Simulation summary

Crystal  Space group  Case  Functional  Remark  Result
TaN-capped hcp Ru(10-10) with a thin, melt-quenched cap  -  43 at./nm² overlayer, 2-sample average, termination with as-cut d12 = 0.78 Å, surface cell A = 92 Å²  LAK + Boltzmann transport  the same calculation in r2SCAN missed its lab check; a learned potential made the layer  complement of the specularity parameter, 1 - p (0 for specular scattering) 0.718; excess resistivity × film thickness per surface, thick-film limit, mean over current directions 4.85 μΩ cm nm; thickness-normalised excess resistivity Δρ·d for one surface of a thick film, current in the [1-210] direction 6.28 μΩ cm nm; thickness-normalised excess resistivity Δρ·d for one surface of a thick film, current in the [0001] direction 3.42 μΩ cm nm
monoclinic ZrO2  -  Fe_{Zr} defect, charge state 0, total spin 2, approximate point group C1  DD-PBE0 on HSE06 geometries  the ground state is unsure  total iron spin population 3.65 electrons; total oxygen spin population 0.31 electrons; total zirconium spin population 0.04 electrons
amorphous multicomponent oxide with In, Ga and Zn cations in a mole ratio of 1:3:6  -  Ga atom (bonded to 4 O; 2.50 Å from the defect) at an O vacancy (charge +2; the missing O was bonded to 1 Ga and 3 Zn; nearest metals Zn at 2.2 Å, Ga at 2.5 Å, Zn at 2.6 Å, Zn at 2.7 Å and Zn at 3.4 Å)  r²SCAN  not checked against measurements; a learned potential made the glass; without the cell's charged background, about 0.2 eV higher per unit of positive charge; with the core hole its sign may differ  Ga 1s XPS binding energy shift (initial-state approximation) referenced to the mean of all Ga sites in the defect-free film 0.80 eV; initial-state contribution to the Ga 1s binding energy shift, referenced to the same atom with no defect present 0.49 eV
baddeleyite-type HfO2  -  Ir_{i} defect, M_tot = 0 μ_B at q = +1, M_tot = 1 μ_B at q = 0  DD-r2SCAN  one charge is never the lowest (negative U); the host also self-traps holes; such values missed their lab check  vertical optical emission energy, defect to valence band, charge 0 before capture 3.39 eV; E_opt (vertical), hole photoionization to the valence band from charge +1 6.29 eV
dissociation of adsorbed CH3C into adsorbed CH2C and adsorbed H on the Ru/Si-terminated (110) surface of CsCl-type RuSi  -  -  RPBE//rev-vdW-DF2  -  Ea from the adsorbed reactant 0.60 eV
gaseous SeBr2  -  name: selenium dibromide  CCSD(T)//ωB97X-D3(BJ)  not checked against measurements  vertical IE 9.02 eV; adiabatic ionization potential 8.99 eV; vertical electron affinity 1.03 eV; electron affinity (adiabatic) 2.45 eV; vertical detachment energy (VDE) of the anion 3.65 eV
Al2MgO4  Fd-3m  (311) cleavage, spinel structure, a cut that shares one atomic plane's atoms between the two sides, with O outermost on both sides  r²SCAN  this cut was chosen for its relaxed work, and a flat one may break fewer bonds  unrelaxed E_sep (opening δ = 1.05 Å) 3.324 J m-2; unrelaxed E_sep (opening δ = 1.4 Å) 4.173 J m-2; unrelaxed E_sep (opening δ = 1.9 Å) 4.940 J m-2; unrelaxed E_sep (opening δ = 2.6 Å) 5.470 J m-2; unrelaxed E_sep (opening δ = 3.6 Å) 5.694 J m-2
clean Si(001)-(2×1) surface with Sb as the topmost atomic layer  -  neutral Sb atom on Si's site, 2.36 nm² supercell  r2SCAN+rVV10  includes a rearrangement of the surface  mean length of the Sb atom's bonds to the host (in the third atomic layer (under a dimer row)) 2.54 Å
amorphous InGaZnO4 (cooled at 3 K/ps)  -  In atom (neighbours O at 2.11, 2.14, 2.16, 2.23, 2.24 and 2.42 Å; nearest metal In at 3.13 Å; 4.88 Å from the defect) at an O vacancy (charge +1; the missing O was bonded to 2 In and 1 Ga; nearest metals In at 2.0 Å, Ga at 2.0 Å, In at 2.1 Å, Ga at 3.3 Å and Zn at 3.5 Å)  LAK on r2SCAN geometries  a learned potential made the glass; it may ionize in a larger cell; this form is never the stable one in HSE06  integrated s spin density within the atom's PAW sphere 0.002 electrons; p-orbital spin population in the atom's PAW sphere 0.000 electrons; d component of the site-projected spin magnetisation (PAW sphere) 0.000 electrons
pre-reaction complex of the gas-phase protolysis RhF6 + HI → RhF5I + HF  -  S = 3/2  ωB97X-D3(BJ)  -  net spin population on the first reactant fragment 2.25
polar orthorhombic (Pca21) ZrO2 with Mg on 3.12% of the cation sites and compensating vacancies on 1.56% of the O sites  -  (111) film at +1% biaxial strain, one quasi-random Zr31MgO63 cell, uniform polarization reversal with oxygen crossing the cation planes, through Pbcm  GGA-PBEsol  the same calculation in r2SCAN+rVV10 missed its lab check; real films switch at far lower fields  intrinsic Ec from the steepest slope of the path (forward) 15.1 MV/cm; intrinsic coercive field for backward switching, from the steepest slope of the energy path 14.3 MV/cm
MoSi2  I4/mmm  Cr_{Mo} defect  LAK + defect scattering theory  not checked against measurements; only the initial slope, as a whole at.% may add far less; may not be converged with the cell's size  isotropic average of the dilute-limit defect resistivity per at.% 1.91 μΩ cm per at.%
PtYAs  P63/mmc  r2SCAN-relaxed structure  LAK  -  Sharvin conductance per unit area through the (0001) plane 0.271 ×10¹⁵ S/m²; Sharvin conductance per unit area through the (10-10) plane 0.183 ×10¹⁵ S/m²; Sharvin conductance per unit area through the (11-20) plane 0.178 ×10¹⁵ S/m²; Sharvin conductance per unit area through the (10-11) plane 0.193 ×10¹⁵ S/m²
N-site vacancy defect within a 180° ferroelectric domain wall lying in the (10-10) plane of wurtzite AlN  -  -2% in-plane (0001) biaxial strain, zigzag inversion domain wall IDB*, charge +1, wall coverage of one defect per 92 Å²  HSE06 on r2SCAN+rVV10 geometries  not checked against measurements; uncorrected for its images' field, which can attract the wall  Eb to the domain wall (positive if attractive) 0.257 eV; abs(ΔE) between the two domains 0.000 eV
gas-phase reaction Ta(OMe)5 + HF → TaF(OMe)4 + MeOH  -  -  transition-state theory on CCSD(T)//PBE0-D3(BJ)  not checked against measurements; the reactants first form a complex; a lower saddle may have been missed; the barrier from the reactants' complex may be much higher  log10 of the pseudo-first-order rate constant in s⁻¹ at 100 Pa of co-reactant and 200 °C 5.7; log10 of the pseudo-first-order rate constant in s⁻¹ at 100 Pa of co-reactant and 300 °C 5.0; log10 of the pseudo-first-order rate constant in s⁻¹ at 100 Pa of co-reactant and 400 °C 4.6
aqueous reaction of HF with the hydrogen-terminated Si10 cage that cleaves the SiH(OH)-Si bond at an edge site representing the (100) surface  -  3 added explicit waters, c(etchant) = 1 mol/L, along the associative path  LC-ωPBE-D3(BJ)/SMD//B3LYP-D4  this method missed its lab check; the change with temperature is unreliable  log10 of the reaction rate per bond in 1/s from the Eyring equation at 80 °C with 1 M etchant -1.9